DFT results

When the (110) surface plane of strontium platinum germanide SrPtGe in P2<sub>1</sub>3, No. 198 (top layer Sr, then SrPtGe) is calculated with r2SCAN, the surface relaxation Δz of the outer Sr atoms (relative to the slab center, outward positive) is -0.36 Å. When the (110) surface plane of barium palladium oxide Ba<sub>8</sub>PdO<sub>2</sub> in C2/m, No. 12 (top layer Ba, then Ba and O) is calculated with r2SCAN+rVV10, the surface relaxation Δz of the outer Ba atoms (relative to the slab center, outward positive) is -0.11 Å. We ran r2SCAN on the (110) surface plane of Co-Pt compound Co<sub>4</sub>Pt<sub>5</sub> in I4/mmm, No. 139 (top layer Co, then 2 Pt) and found that its surface relaxation Δz of the outer Co atoms (relative to the slab center, outward positive) is -0.22 Å. When the (010) surface of Y3Pt in Pnma (ending in Y over YPt) is calculated with r2SCAN, the surface relaxation Δz of the outer Y atoms (relative to the slab center, outward positive) is -0.19 Å. We ran r2SCAN on the (101) surface plane of stannite-type CuZn<sub>2</sub>InS<sub>4</sub> (top layer half a plane of Cu, then S) and found that its surface relaxation Δz of the outer Cu atoms (relative to the slab center, outward positive) is -0.86 Å. When the (100) surface plane of cubic rhenium trioxide (top layer half a plane of O, then ReO<sub>2</sub>) is calculated with r2SCAN, the surface relaxation Δz of the outer O atoms (relative to the slab center, outward positive) is 0.13 Å. When the (111) surface plane of Heusler Ni<sub>2</sub>VAl (top layer half a plane of Al, then Ni) is calculated with r2SCAN, the surface relaxation Δz of the outer Al atoms (relative to the slab center, outward positive) is -0.19 Å. When the (11-2) surface plane of titanite-type CaAlTaO<sub>5</sub> (top layer O, then O and CaAlO) is calculated with r2SCAN, the surface relaxation Δz of the outer O atoms (relative to the slab center, outward positive) is -0.77 Å. When the (12-1) surface plane of euclase (BeAlSiO<sub>4</sub>(OH)) (top layer Be (out of BeO<sub>3</sub>), then 2 O, BeH, 3 O (out of BeO<sub>3</sub>) and O) is calculated with r2SCAN, the surface relaxation Δz of the outer Be atoms (relative to the slab center, outward positive) is -0.76 Å. When the (20-1) surface plane of calcium copper fluoride Ca<sub>2</sub>CuF<sub>8</sub> in C2/m, No. 12 (top layer F, then F and Ca) is calculated with r2SCAN (remark: The electron affinity lies outside the usual range, so it may be wrong), the surface relaxation Δz of the outer F atoms (relative to the slab center, outward positive) is 0.19 Å. When the (0001) surface of RbScCr2O8 in P-3m1 (ending in half a plane of Rb over O) is calculated with r2SCAN, the surface relaxation Δz of the outer Rb atoms (relative to the slab center, outward positive) is -0.22 Å. When the (0001) surface of V5Ge3 in P63/mcm (ending in half a plane of V over V3Ge3) is calculated with r2SCAN, the surface relaxation Δz of the outer V atoms (relative to the slab center, outward positive) is -0.09 Å. When the (100) surface plane of potassium palladium(II) chloride in P4/mmm, No. 123 (top layer half a plane of K, then 2 Cl) is calculated with r2SCAN+rVV10, the surface relaxation Δz of the outer K atoms (relative to the slab center, outward positive) is -0.44 Å. We ran r2SCAN on the (011) surface plane of zinc iron tin oxide ZnFeSnO<sub>4</sub> in Imma, No. 74 (top layer half a plane of Sn, then Zn) and found that its surface relaxation Δz of the outer Sn atoms (relative to the slab center, outward positive) is 0.18 Å. When the (100) surface of YbRh in Pm-3m (ending in half a plane of Yb over Rh) is calculated with r2SCAN, the surface relaxation Δz of the outer Yb atoms (relative to the slab center, outward positive) is -0.20 Å. When the (110) surface plane of barium cobalt niobium oxide Ba<sub>4</sub>CoNbO<sub>8</sub> in Cmmm, No. 65 (top layer half a plane of Co, then BaO) is calculated with r2SCAN+U, the surface relaxation Δz of the outer Co atoms (relative to the slab center, outward positive) is -0.62 Å.